First-principles data

KBaPtAs (potassium barium platinum arsenide) [Pnma] / DFT (r2SCAN) / density 6.75 g/cm³ / energy above competing phases 45 meV/atom / cohesive energy 3.71 eV/atom / states at Fermi level 0.12 per eV per atom
Cs<sub>4</sub>PtCO<sub>3</sub> [P-6m2] / hybrid DFT (HSE06) / theoretical band gap 2.93 eV